First-principles data

Crystal	Case	Functional	Remark	Result
regular Si-O bond near the interface of HfSiO4 on Si(001)	0.1 Å into the Si from interface 1, the upper (001) face of Si against HfSiO4, total charge 0, reaction: Si-O + HF → Si-F + H-O	r2SCAN + harmonic transition-state theory	one path at one site in one model; only H's modes are counted, with one too many at the saddle; no tunnelling; not checked against measurements	forward-rate isotope ratio, H over D, at T = 125 °C 0.7; forward-rate isotope ratio, H over D, at T = 400 °C 0.8
an O dangling bond (backed by one Al) near the interface of amorphous Al2O3 on monolayer WSe2	1.1 Å into the amorphous Al2O3 from interface 2, total charge 0, reaction: O-H → bare O + H on a nearby anion	r2SCAN+rVV10 + harmonic transition-state theory	one path at one site in one model; only H's modes are counted, with one too many at the saddle; no tunnelling; not checked against measurements	forward-rate isotope ratio, H over D, at T = 125 °C 2.4; forward-rate isotope ratio, H over D, at T = 400 °C 1.6
vacant N site near the boundary between Al2SiO5 and GaN(0001)	0.8 Å into the GaN from interface 2, the N face, (000-1), of GaN against Al2SiO5, total charge +1, reaction: among the atoms of the N vacancy + H2, a step that breaks Ga-H and Si-H and forms Ga-H and Si-H	r2SCAN + harmonic transition-state theory	one path at one site in one model; a more direct path may be much lower; only H's modes are counted, with one too many at the saddle; no tunnelling; not checked against measurements	forward-rate isotope ratio, H over D, at T = 125 °C 1.1; forward-rate isotope ratio, H over D, at T = 400 °C 1.0; reverse-rate isotope ratio, H over D, at T = 125 °C 1.1; reverse-rate isotope ratio, H over D, at T = 400 °C 1.0
an O vacancy near the interface of SiO2 on Si0.5Ge0.5(001) strained to Si	0.9 Å into the Si0.5Ge0.5 from interface 1, total charge 0, reaction: Si-Si + HCl → Si-Cl + H-Si	r2SCAN + harmonic transition-state theory	one path at one site in one model; only H's modes are counted; no tunnelling; not checked against measurements	forward-rate isotope ratio, H over D, at T = 125 °C 3.1; forward-rate isotope ratio, H over D, at T = 400 °C 2.1; reverse-rate isotope ratio, H over D, at T = 125 °C 2.7; reverse-rate isotope ratio, H over D, at T = 400 °C 1.9